Simulation summary

crystal	space group	method	result
Mn2Ru2Al	I4/mmm	r2SCAN	theoretical density 8.30 g/cc; E_coh per atom 4.89 eV/atom; DOS at EF 0.558 per eV per atom
AlCO4	P-1	r2SCAN+rVV10	theoretical density 2.37 g/cc; energy relative to competing phases 79 meV atom⁻¹; E_coh per atom 5.83 eV/atom
Cu5InTe4	P1	r2SCAN+rVV10	theoretical density 6.80 g/cc; energy relative to competing phases 66 meV atom⁻¹; E_coh per atom 3.44 eV/atom; DOS at EF 0.02 per eV per atom
InTiN2	P4/nmm	r2SCAN	theoretical density 5.95 g/cc; energy relative to competing phases 334 meV atom⁻¹; E_coh per atom 4.87 eV/atom; DOS at EF 0.27 per eV per atom